Simulation summary

Calculations on Ca2MgIr3Ge4 (P-4m2, tetragonal) with DFT (r2SCAN) yield a small-sphere absorption in water over the 400–700 nm range of 28 μm²/μm³ and a small-sphere absorption in water over the 700–1350 nm range of 4.9 μm²/μm³.
With r2SCAN+U, we obtain for TlCdCrF6 (Imma) a mean atoms-in-molecules (AIM) basin volume for Tl of 31.2 Å^3, a mean atoms-in-molecules (AIM) basin volume for Cd of 14.4 Å^3, a mean atoms-in-molecules (AIM) basin volume for Cr of 7.4 Å^3 and a mean atoms-in-molecules (AIM) basin volume for F of 14.3 Å^3.
Calculations on pyrochlore AgSbO3 with DFT (r2SCAN) yield a second-order elastic constant C11 of 233 GPa, a second-order elastic constant C12 of 107 GPa and a second-order elastic constant C44 of 83.1 GPa.
Calculations on Ra2SrBi2 (Cmc21, orthorhombic) with r2SCAN+rVV10 yield a minimum Sr–Bi interatomic distance of 3.27 angstrom and a minimum Ra–Bi interatomic distance of 3.61 angstrom.
With DFT (r2SCAN), we obtain for Zr3Pd2PtZn3 (P-62m) an ε1 at 633 nm of 0.26 and an Im(ε) at 633 nm of 27.
With DFT (r2SCAN), we obtain for Ca4ScIn5 (P4/mmm, tetragonal) a K0 of 43 GPa.
With DFT (r2SCAN), we obtain for Pt2O3 (Cmmm, orthorhombic) a mean atoms-in-molecules (AIM) basin volume for Pt of 14.9 Å^3 and a mean atoms-in-molecules (AIM) basin volume for O of 9.7 Å^3.
Calculations on 155Gd Mössbauer spectroscopy of Sr2GdCu2RuO8 (P4/mbm, tetragonal) with DFT (r2SCAN) yield a Gd Mössbauer isomer shift with respect to a source in SmPd3 of 0.55 mm/s, a gadolinium nuclear quadrupole coupling e²Qq of -3.03 mm/s, a Vzz at the Gd nucleus of -6.87 ×10²¹ V/m² and an EFG asymmetry (Gd) of 0.21.
With DFT (r2SCAN), we obtain for Ca3Mn2Cu2Sb4 (P-3m1) a Pugh's ratio B/G of 1.57, a longitudinal sound velocity vL of 4.35 km s⁻¹, a vt of 2.56 km s⁻¹, a vm of 2.83 km s⁻¹, a Debye temp. of 290 K and a minimal lattice thermal conductivity (k_min) of 0.62 W/m-K.
With hybrid DFT (HSE06), we obtain for Ra2MnZrO6 (Fm-3m) a calculated lowest direct bandgap of 3.18 eV and a calculated band gap with SOC of 3.03 eV.
Calculations on Ba4Ge3S9Cl2 (P63, hexagonal) with r2SCAN+rVV10 shifted to the HSE06 gap yield an ordinary index no at 589 nm (E ⊥ c) of 2.20 and a real part of the refractive index for E ∥ c at 589 nm of 2.22.
With DFT (r2SCAN), we obtain for Ba6AuGa2N (P21/c, monoclinic) a N NQCC (absolute value) of 0.313 MHz and a highest N NQR frequency of 0.287 MHz.
Calculations on BaRhIrGe2 (I-4m2, tetragonal) with DFT (r2SCAN) yield a reflectance at 450 nm of 42 %, a reflectance at 550 nm of 42 %, a reflectance at 633 nm of 50 % and a reflectance at 650 nm of 52 %.
With DFT (r2SCAN), we obtain for La2ScPt3Ge4 (P-4m2, tetragonal) an unscreened Drude plasma energy of 3.60 eV, a minimum unscreened plasma energy over polarizations of 1.95 eV, a first (lowest) plasmon energy of 14.06 eV, an absorptance averaged over the solar spectrum in the opaque limit of 47 %, a daylight transmission at 10 nm thickness of 31 % and a width of the hyperbolic region of 0.00 eV.
With DFT (r2SCAN), we obtain for ZrNb2Ru3 (Cmmm, orthorhombic) an ε1 at 633 nm of 12 and an Im(ε) at 633 nm of 25.
Calculations on MgFeO(BO3) (Pnma, orthorhombic) with r2SCAN+U yield a VB1–VB2 splitting in the spin channel of the VBM of 0.00 eV.
With DFT (r2SCAN), we obtain for Nb3Fe8Ga (R3m, rhombohedral) a plasma frequency ωp of 2.48 eV, an rms electron group velocity at EF of 2.03 ×10⁵ m/s, an electrical resistivity times electron MFP of 17.8 ×10⁻¹⁶ Ω m², a ħω_p,min of 2.32 eV, a ħω_p (max) of 2.56 eV and a figure of merit ρλ along the optimal transport axis of 16.4 ×10⁻¹⁶ Ω m².
Calculations on Cs3Rb2OsO6 (C2/m, monoclinic) with DFT (r2SCAN) yield a mean Os spin magnetic moment including the spin polarization it induces of 0.99 μB.
With DFT (r2SCAN), we obtain for Ba3Ag2Al4 (C2/m, monoclinic) a reflectance at 450 nm of 50 %, a reflectance at 550 nm of 45 %, a reflectance at 633 nm of 48 % and a reflectance at 650 nm of 48 %.
Calculations on La3FeSiS7 (P63, hexagonal) with DFT (r2SCAN) yield a formation energy relative to the convex hull of 44 meV/atom, a cohesive energy per atom of 5.31 eV per atom and a mass density of 4.49 g/cm3.
Calculations on Zr9Mo4Ir (P63/mmc, hexagonal) with DFT (r2SCAN) yield a 4d-projected local density of states at the Fermi level per eV per zirconium atom of 0.80, a 4d-projected local density of states at the Fermi level per eV per molybdenum atom of 0.75 and a 5d-projected local density of states at the Fermi level per eV per iridium atom of 0.29.
Calculations on Ba2Au3InGa4 (P-4m2, tetragonal) with DFT (r2SCAN) yield a number of electrons in occupied 5p states per In atom of 2.2, a centre of gravity of the occupied In 5p states with respect to the Fermi energy of -3.36 eV, a number of electrons in occupied 4s states per Ga atom of 1.4, a centre of gravity of the occupied Ga 4s states with respect to the Fermi energy of -6.04 eV, a number of electrons in occupied 4p states per Ga atom of 2.4 and a centre of gravity of the occupied Ga 4p states with respect to the Fermi energy of -2.74 eV.
With DFT (r2SCAN), we obtain for ZrTaAs (I4/mmm, tetragonal) an unscreened Drude plasma energy of 4.36 eV, a minimum unscreened plasma energy over polarizations of 3.56 eV, a first (lowest) plasmon energy of 19.84 eV, an absorptance averaged over the solar spectrum in the opaque limit of 42 %, a daylight transmission at 10 nm thickness of 19 % and a width of the hyperbolic region of 0.00 eV.
Calculations on La3RhAuO (P21/m) with DFT (r2SCAN) yield a small-sphere absorption in water over the 400–700 nm range of 20 μm²/μm³ and a small-sphere absorption in water over the 700–1350 nm range of 8.0 μm²/μm³.
With DFT (r2SCAN), we obtain for K2Pt3PuO12 (R-3m, rhombohedral) a magnetic moment per atom of 0.11 μB/atom.
Calculations on Li4SrP2 (R-3m) with DFT (r2SCAN) yield an electron mass m* in the basal (ab) plane of 0.56 m_0 and an electron effective mass along c of 0.34 m_0.
Calculations on Pt4AuZn5 (P4/mmm, tetragonal) with DFT (r2SCAN) yield an unscreened Drude plasma energy of 7.11 eV, a minimum unscreened plasma energy over polarizations of 6.53 eV, a first (lowest) plasmon energy of 15.49 eV, a LSPR quality factor −ε′/ε″ (λ = 633 nm) of 0.68, an absorptance averaged over the solar spectrum in the opaque limit of 31 % and a daylight transmission at 10 nm thickness of 36 %.
Calculations on LaPd4CuSb2 (R-3m) with DFT (r2SCAN) yield a minimum Pd–Cu interatomic distance of 2.54 angstrom, a minimum Pd–Sb interatomic distance of 2.63 angstrom and a minimum La–Pd interatomic distance of 3.21 angstrom.
With DFT (r2SCAN), we obtain for Ag3Sc3AlSe8 (R-3m, rhombohedral) a Vzz at the Al nucleus of -0.49 ×10²¹ V/m², an EFG asymmetry (Al) of 0.00, an Al NQCC (absolute value) of 1.73 MHz and a highest Al NQR frequency of 0.519 MHz.
Calculations on Sr2PdSnO6 (P21/c, monoclinic) with DFT (r2SCAN) yield a splitting of the top two valence bands of 0.00 eV.
With r2SCAN+rVV10, we obtain for NbClF8 (Pcca, orthorhombic) a formation energy relative to the convex hull of 0.0 meV/atom, a cohesive energy per atom of 3.83 eV per atom and a mass density of 3.23 g/cm3.
Calculations on RuSb4 (C2/c, monoclinic) with r2SCAN+rVV10 yield an onset of interband transitions of 0.41 eV, an absorptance averaged over the solar spectrum in the opaque limit of 50 %, a daylight transmission at 10 nm thickness of 18 %, a width of the hyperbolic region of 0.00 eV and a mean imaginary part of the interband dielectric function from 800 to 2500 nm of 11.